Calculated properties

Compound & Space group & Case & Theory & d_min(Ar-Si) [Å] & d_min(Ar-Ti) [Å] & off-centre distance of argon from the closest ideal titanium site (vacated) [Å] \\
\hline
TiSi & Pnma & bound Ar–vacancy pair, with the vacancy on the Ti site,, Ar with 7 Si and 4 Ti neighbors & r2SCAN meta-GGA & 2.51 & 2.76 & 0.54 \\